## In4 S2 Se3(20-1) surface in C2/m
r2SCAN+rVV10 results
E_surf: 0.36 J/m²

## Ag7 Cd16 Ga8 Na1 S32(110) surface in Cm
r2SCAN results
E_surf: 0.36 J/m²

## TiPtGa in P63/mmc, (10-13) surface
r2SCAN results
E_surf: 1.59 J/m²

## Sc2AlTe in Cmcm
r2SCAN results
density: 4.37 g cm⁻³
energy relative to competing phases: 27 meV/atom
cohesive energy per atom: 4.36 eV per atom
DOS at the Fermi level: 0.67 per eV per atom

## Ca1 Cu2 O2 in I41/amd
r2SCAN results
particle elongation (Gibbs–Wulff construction): 1.24
degree of flatness of the equilibrium particle shape: 1
surface area fraction of the dominant form on the equilibrium crystal shape: 54 %
weighted surface energy of the Wulff shape: 0.88 J/m²
energy of formation for a particle 5 nanometres in size: -1.443 eV per atom
ECS sphericity: 0.90

## Ge5 Y2(001) surface in Pmmn
r2SCAN results
remark: on the Y side of (001), next to Y
r²SCAN barrier height Eb for dissociative chemisorption of gaseous H2: 0.35 eV
energy barrier for H2 dissociation from the molecularly adsorbed state (r²SCAN): 0.48 eV
r2SCAN transition-state energy for H2 dissociation: 0.35 eV
E_ads(dissociated H2, adjacent fragments, r2SCAN): -0.96 eV

## YAu in Cmcm, (110) surface
r2SCAN+rVV10 results
WF: 3.90 eV

## Co1 Fe5 Ga2(100) surface in P-4m2
r2SCAN results
E_surf: 2.03 J/m²

## CsAuZn2 in R3m
rev-vdW-DF2 results
V/N: 29.1 Å³ per atom

## Co2AlSn2 in P-3m1, (0001) surface, no spin
r2SCAN results
E_surf: 0.78 J/m²

## Al1 Ge2 O7 Sm1 in P21/c
HSE06 results
remark: 4f moments left out
magnetization M: 0.00 μB/atom

## Fe7 Pt6(0001) surface in R-3m
r2SCAN results
remark: on the Pt side of (0001), with the saddle 0.54 eV below the gas
r²SCAN barrier height Eb for dissociative chemisorption of gaseous H2S: 0.00 eV

## Ba1 O9 Ti4(012) surface in Pmmn
r2SCAN+U results
E_surf: 0.84 J/m²

## Ag1 Cu1 Hg1 Sn1 Te4 in I-4, H interstitial defect
the study of a defect in HSE06 (with r2SCAN's lattice and size correction) results
formation energy of interstitial H⁺ at the valence band maximum (HSE06, relative to H2 gas): 1.21 eV

## Cr2 Mn1 O4 in Fd-3m, neutral Mn vacancy defect
r2SCAN+U results
total magnetic moment change ΔM upon vacancy formation: 3 Bohr magnetons

## orthorhombic perovskite SrNbO3(100) surface
r2SCAN+rVV10 results
WF: 2.82 eV

## CaZn2 in P63/mmc, (0001) surface, slab: large
RPBE results
remark: relaxed again to a volume 9% larger than its try's
RPBE ΔE_ads(*Cl): -2.59 eV

## Ba3Pt4As4 in Immm, neutral Ba vacancy
r2SCAN results
total magnetic moment change ΔM upon vacancy formation: 0.00 Bohr magnetons

## Au4 In2 Na1(103) surface in I4/mmm
r2SCAN results
remark: perhaps lowered by a distortion
E_surf: 0.54 J/m²

## Y15GaZr16O56 in R-3m
HSE06 results
calculated energy band gap: 4.12 eV

## AgBiW2O8 in C2/m
HSE06 results
calculated Eg (direct): 4.08 eV
density: 8.19 g cm⁻³
energy relative to competing phases: -8 meV/atom

## Tb4FeGa6Ge6 in Im-3m
r2SCAN results
shear elastic modulus: 40 GPa
elastic modulus (E): 103 GPa

## B4 Ba7 S13 in C2/c, Ag interstitial defect
r2SCAN+rVV10 results
volume change on inserting one Ag atom: -0.4 Å³
net cell magnetic moment change ΔM for one added Ag atom: 0.00 Bohr magnetons

## Ga1 Na1 O2 in Pna21
r2SCAN results
calculated energy band gap: 3.56 eV